Computed values

Compound  Space group  Functional  Result  measured
triclinic CaPS₄  P-1  r2SCAN+rVV10 shifted to the HSE06 gap  refractive index (589 nm, 44° from c) 2.16; refractive index (589 nm, 48° from c) 2.24; index of refraction at 589 nm along a principal axis tilted 49° from b 2.37  -
orthorhombic AgNa₂CsCl₄  Cmcm  r2SCAN+rVV10 shifted to the HSE06 gap  refractive index along the a axis at 589 nm 1.70; index of refraction along b at a wavelength of 589 nm 1.69; index of refraction along c at a wavelength of 589 nm 1.69  -
rhombohedral bismuth(III) telluride  R-3m  r2SCAN+rVV10 shifted to the HSE06 gap  ordinary index no at 589 nm (E ⊥ c) 6.85; index of refraction along c at a wavelength of 589 nm 7.41  refractive index 9.2, refractive index 9 (at 15000 nm)
NaF2  Immm  r2SCAN shifted to the HSE06 gap  refractive index along the a axis at 589 nm 1.29; index of refraction along b at a wavelength of 589 nm 2.53; index of refraction along c at a wavelength of 589 nm 1.29  -
triclinic Ru₂MnRbO₈  P-1  r2SCAN shifted to the HSE06 gap  refractive index (589 nm, 48° from c) 2.82; index of refraction at 589 nm along a principal axis tilted 32° from b 3.45; refractive index n at 45° from [100] (λ = 589 nm) 5.07  -
monoclinic RaSr₂OsO₈  P2/m  r2SCAN shifted to the HSE06 gap  index of refraction along b at a wavelength of 589 nm 2.42; index of refraction at 589 nm for light polarized perpendicular to the ab-plane 2.61; refractive index along the a axis at 589 nm 3.04  -
orthorhombic CaTl₂CsCl₅  Immm  r2SCAN shifted to the HSE06 gap + SOC  refractive index along the a axis at 589 nm 1.84; index of refraction along b at a wavelength of 589 nm 1.84; index of refraction along c at a wavelength of 589 nm 1.90  -
monoclinic UIBr₆  C2/m  r2SCAN+rVV10 shifted to the HSE06 gap  refractive index n at 7° from [100] (λ = 589 nm) 1.98; index of refraction along b at a wavelength of 589 nm 2.05; RI at 589 nm (close to the ab-plane normal) 2.66  -
trigonal OsBaTeO₆  P312  r2SCAN shifted to the HSE06 gap  ordinary index no at 589 nm (E ⊥ c) 1.97; index of refraction along c at a wavelength of 589 nm 1.99  -
RbAuUSe3  Cmcm  r2SCAN+rVV10 shifted to the HSE06 gap  refractive index along the a axis at 589 nm 2.86; index of refraction along b at a wavelength of 589 nm 2.47; index of refraction along c at a wavelength of 589 nm 3.21  -
RhGeTe  P21/c  r2SCAN shifted to the HSE06 gap  index of refraction along b at a wavelength of 589 nm 4.68; refractive index n at 29° from [100] (λ = 589 nm) 4.45; refractive index (589 nm, 55° from c) 5.37  -
monoclinic Mn₂Ag₃LiO₆  C2/m  r2SCAN+U shifted to the HSE06 gap  index of refraction at 589 nm for light polarized perpendicular to the ab-plane 2.91; refractive index along the a axis at 589 nm 3.06; index of refraction along b at a wavelength of 589 nm 3.07  -
triclinic ScCo₃Sr₆O₁₂  P1  r2SCAN+U shifted to the HSE06 gap  index of refraction at 589 nm along a principal axis tilted 33° from b 2.06; refractive index n at 41° from [100] (λ = 589 nm) 2.07; refractive index n at 57° from [100] (λ = 589 nm) 2.28  -
monoclinic CrMn₃MgO₈  C2/m  r2SCAN+U shifted to the HSE06 gap  refractive index n at 9° from [100] (λ = 589 nm) 2.23; RI at 589 nm (close to the ab-plane normal) 2.35; index of refraction along b at a wavelength of 589 nm 2.47  -
ZnIn2Te2Se2  P1  r2SCAN+rVV10 shifted to the HSE06 gap  refractive index (589 nm, 54° from c) 3.19; refractive index n at 33° from [100] (λ = 589 nm) 3.21; index of refraction at 589 nm along a principal axis tilted 38° from b 3.28  -
monoclinic Cd₂PbRb₂Se₄  C2/m  r2SCAN+rVV10 shifted to the HSE06 gap  RI at 589 nm (close to the ab-plane normal) 2.66; refractive index n at 5° from [100] (λ = 589 nm) 2.68; index of refraction along b at a wavelength of 589 nm 2.72  -
orthorhombic Al₂Ga₃P₃S₃  Pmm2  r2SCAN shifted to the HSE06 gap  refractive index along the a axis at 589 nm 2.73; index of refraction along b at a wavelength of 589 nm 2.70; index of refraction along c at a wavelength of 589 nm 2.73  -
triclinic Mn₂Fe₃CrP₆O₂₄  P1  r2SCAN+U shifted to the HSE06 gap  refractive index (589 nm, 63° from c) 1.85; refractive index n at 18° from [100] (λ = 589 nm) 2.07; refractive index (589 nm, 27° from c) 2.68  -
monoclinic EuCaI₄  P2/m  r2SCAN+rVV10 shifted to the HSE06 gap  index of refraction at 589 nm for light polarized perpendicular to the ab-plane 1.88; refractive index along the a axis at 589 nm 1.92; index of refraction along b at a wavelength of 589 nm 1.93  -
hexagonal ScTlTe₂  P6₃/mmc  r2SCAN shifted to the HSE06 gap + SOC  ordinary index no at 589 nm (E ⊥ c) 3.92; index of refraction along c at a wavelength of 589 nm 4.00  -
rhombohedral NpIn₂RbI₆  R3  r2SCAN+rVV10 shifted to the HSE06 gap  ordinary index no at 589 nm (E ⊥ c) 2.13; index of refraction along c at a wavelength of 589 nm 2.12  -
monoclinic SnAg₃P₇  P2₁/m  r2SCAN shifted to the HSE06 gap  refractive index (589 nm, 50° from c) 4.25; refractive index n at 32° from [100] (λ = 589 nm) 4.89; index of refraction along b at a wavelength of 589 nm 5.69  -
trigonal Sn₂CaTe₃  P-3m1  r2SCAN+rVV10 shifted to the HSE06 gap  ordinary index no at 589 nm (E ⊥ c) 5.89; index of refraction along c at a wavelength of 589 nm 5.55  -
Fe2(HPO3)3  P63/m  r2SCAN+U shifted to the HSE06 gap  ordinary index no at 589 nm (E ⊥ c) 1.74; index of refraction along c at a wavelength of 589 nm 1.78  -
HgGeF5  P-1  r2SCAN+rVV10 shifted to the HSE06 gap  index of refraction at 589 nm along a principal axis tilted 21° from b 1.61; refractive index n at 37° from [100] (λ = 589 nm) 1.63; refractive index (589 nm, 36° from c) 1.88  -
monoclinic BaSiP₂  C2/c  r2SCAN+rVV10 shifted to the HSE06 gap  refractive index at 589 nm nearly normal to the bc plane 3.19; index of refraction along b at a wavelength of 589 nm 3.20; refractive index (589 nm, 5° from c) 3.23  -
PbGe4O9  C2  r2SCAN shifted to the HSE06 gap  refractive index (589 nm, 16° from c) 1.87; index of refraction along b at a wavelength of 589 nm 1.92; refractive index n at 40° from [100] (λ = 589 nm) 1.93  PbGe4O9 (otjisumeite): refractive index 1.943 (single crystal, at 589 nm, greatest principal value)
orthorhombic Rb₆Si₁₀O₂₃  Amm2  r2SCAN shifted to the HSE06 gap  refractive index along the a axis at 589 nm 1.53; index of refraction along b at a wavelength of 589 nm 1.54; index of refraction along c at a wavelength of 589 nm 1.54  -
monoclinic Sc₂Na₃SbSe₆  C2/m  r2SCAN shifted to the HSE06 gap  index of refraction at 589 nm for light polarized perpendicular to the ab-plane 2.70; index of refraction along b at a wavelength of 589 nm 3.21; refractive index along the a axis at 589 nm 3.21  -
LuAg(SO4)2  P21/m  r2SCAN shifted to the HSE06 gap  refractive index n at 33° from [100] (λ = 589 nm) 1.68; index of refraction along b at a wavelength of 589 nm 1.69; refractive index (589 nm, 39° from c) 1.72  -
monoclinic MoTm₂O₆  C2/c  r2SCAN shifted to the HSE06 gap  index of refraction along b at a wavelength of 589 nm 2.14; refractive index (589 nm, 7° from c) 2.21; refractive index at 589 nm nearly normal to the bc plane 2.26  -
orthorhombic Bi₂PdCs₂  Cmcm  r2SCAN shifted to the HSE06 gap + SOC  refractive index along the a axis at 589 nm 2.92; index of refraction along b at a wavelength of 589 nm 2.69; index of refraction along c at a wavelength of 589 nm 1.93  -